DFT results

crystal & system & functional & remark & result \\
\hline
an isolated pair of neutral F and Ti atoms & lowest electronic state found, relative to the separate atoms & scalar-relativistic PBE0 & not checked against measurements & interaction energy at a separation of 1.5 Å -4.404 eV \\
reaction 1/2 [RuCl4]2(g) + 4 HI(g) → Ru(s) + 2 I2(g) + 4 HCl(g) & - & rev-vdW-DF2 & this method missed its lab check, putting depositions too far uphill & electronic reaction energy ΔE_r -1.34 eV; reaction free energy at 200 °C with each gas at 1 bar -2.14 eV; reaction free energy at 300 °C with each gas at 1 bar -2.31 eV; reaction free energy at 400 °C with each gas at 1 bar -2.49 eV \\
gas-phase reaction between VOCl₃ and SiH₄ yielding the addition product VH(SiH₃O)Cl₃ & - & ωB97X-D3(BJ) & - & ΔS‡ (298 K, 1 bar, singlet path, vs. separated reactants) -138.7 J/(mol K); change in zero-point energy on going from the free reactants to the singlet transition state 6.2 kJ/mol \\
halite-type Al₀.₇₅Sc₀.₂₅N with gallium replacing 33.3% of the host cations & fully relaxed, single Al₂₀Ga₁₆Sc₁₂N₄₈ SQS & r²SCAN+rVV10 & - & lattice parameter a 4.224 Å \\
O vacancy in a stack of orthorhombic Hf0.5Zr0.5O2 between TiN(111) electrodes & (2 Hf, 1 Zr)-coordinated site in the orthorhombic Hf₀.₅Zr₀.₅O₂ film, 4.4 Å off the outer plane of electrode atoms at interface no. 1, 6.3×10¹³ defects per cm² & DFT (r2SCAN) & one site in one model; far spins add noise; not checked against measurements & formation energy at the Fermi energy of the electrode, using the O₂ molecule as the chemical potential reference 6.08 eV; scavenging energy for moving this site's O to an interstitial site inside the electrode (negative = favourable) 7.23 eV; gettering energy of this site's O at pre-existing N vacancies in the electrode (negative = favorable) 1.22 eV; reaction energy for moving this site's oxygen atom to the nearer interface (negative = exothermic) 0.24 eV \\
SnO₂(110) (rutile, clean surface) & O atom (in ClMoO2; bonded to Mo) of the adsorbed product of the step MoO2Cl2 → MoO2Cl* + Cl*, adsorbate coverage of 0.78 per nm² & r²SCAN ΔSCF on r²SCAN+rVV10 geometries & not checked against measurements; the product may have lower forms & initial-state part of BE(O 1s) − BE(1s of Mo-bonded O in MoO₂Cl₂ gas) 0.76 eV \\
amorphous InGaZnO_x (In/Ga/Zn molar ratio 1/1/2) & Zn atom (bonded to 4 O; 3.13 Å from the defect) at an O vacancy (charge +2; the missing O was bonded to 1 In, 1 Ga and 2 Zn; nearest metals Zn at 1.7 Å, In at 2.3 Å, Ga at 2.5 Å, Zn at 3.1 Å and Zn at 3.3 Å) & HSE06 on r²SCAN geometries & such values missed their lab check; a learned potential made the glass; includes a lasting rearrangement of the glass & ⁶⁷Zn quadrupole coupling constant (C_Q) -10.7 MHz \\
Ge(100)-(2×1), with one OH and one H on each dimer, and every OH on the same side of the row & band of the rock of CH3 bonded to C (the 2nd highest in wavenumber of 3 such; 3 modes per cell) at the reacting site after the step O-H* + Hf(NEtMe)4 → O-Hf(NEtMe)3* + HNEtMe, 1.3 nm² cell & r²SCAN+rVV10 & the product may have lower forms & fraction of the band's vibrational character from the assigned motion 26 % \\